DFT results

Formula  Space group  Method  net magnetization [μB/atom]
AgGa(SO4)2  C2/m  r²SCANh  0.00